## amorphous-phase Ru30Ta45N25, melt-quench model
DFT-PBEsol results
remark: a learned potential made the glass
total DOS per atom at the Fermi energy: 0.56 states/(eV atom)

## niobium phosphide (I4_1md, No. 109), free-standing 0.66 nm thick (112) film, 6 atomic planes, different top and bottom terminations (top: Nb), ordered array of 3.4 F adatoms per nm² on the upper surface
PBEsol on rescaled r2SCAN geometries results
remark: functionals differ widely on its moments
Fermi-level DOS normalized per conductor atom: 0.757 states/(eV atom)

## ruthenium metal (P6_3/mmc, No. 194), randomly placed Br atoms on Ru sites, 6.2 defects per 100 lattice sites
LDA on PBEsol geometries results
g(E_F), electronic density of states per atom at the Fermi level: 0.86 states/(eV atom)

## titanium trialuminide (I4/mmm, No. 139), antisite disorder, D0₂₂ structure, antisite disorder with LRO S = 0.50 (1 ordered, 0 random), initial magnetic moments parallel
LDA on PBEsol geometries results
remark: a cell changed shape, which a film might not allow; relaxed without spin
g(E_F), electronic density of states per atom at the Fermi level: 0.58 states/(eV atom)
energy per atom relative to the perfect crystal: 0.169 eV atom⁻¹

## aluminum (Fm-3m, No. 225), randomly placed Cu atoms on Al sites, 5.8 defects per 100 lattice sites
DFT-PBEsol results
g(E_F), electronic density of states per atom at the Fermi level: 0.37 states/(eV atom)

## tantalum monocarbide (Fm-3m, No. 225), free-standing 0.22 nm thick (100) film, 1-atom-thick layer
DFT (r2SCAN) results
remark: magnetic here, unlike the bulk, perhaps spuriously
g(E_F), electronic density of states per atom at the Fermi level: 0.361 states/(eV atom)

## WSi2 (I4/mmm), free-standing 1.14 nm thick (110) film, 5 atomic layers, with 5.6 F atoms/nm² adsorbed in an ordered layer on the top face
PBEsol + non-self-consistent spin-orbit coupling on rescaled r2SCAN geometries results
remark: functionals differ widely on its moments
Fermi-level DOS normalized per conductor atom: 0.548 states/(eV atom)

## Pd2Al3 (P-3m1, No. 164), free-standing 1.03 nm diameter [10-10] nanowire, 38 atoms/cell, cell formula Al22Pd16
DFT (r2SCAN) results
g(E_F), electronic density of states per atom at the Fermi level: 0.298 states/(eV atom)

## Ru2Al3 (I4/mmm, No. 139), free-standing 0.75 nm diameter [100] nanowire, 10 atoms/cell, cell formula Al6Ru4
PBEsol + non-self-consistent spin-orbit coupling on rescaled r2SCAN geometries results
remark: functionals differ widely on its moments; run without spin, though it may be magnetic
g(E_F), electronic density of states per atom at the Fermi level: 0.949 states/(eV atom)

## titanium monosilicide (Pnma, No. 62), free-standing 1.02 nm diameter [010] nanowire, 20 atoms/cell, cell formula Ti10Si10
PBEsol on rescaled r2SCAN geometries results
g(E_F), electronic density of states per atom at the Fermi level: 0.598 states/(eV atom)

## nickel monoaluminide (Pm-3m, No. 221), randomly placed Sb atoms on Al sites, 2.8 defects per 100 lattice sites, i.e. 6% of the Al sublattice
r2SCAN on PBEsol geometries results
g(E_F), electronic density of states per atom at the Fermi level: 0.37 states/(eV atom)

## tantalum mononitride (Fm-3m, No. 225), free-standing 0.66 nm thick (100) film, 3-layer slab
PBEsol on rescaled r2SCAN geometries results
g(E_F), electronic density of states per atom at the Fermi level: 0.895 states/(eV atom)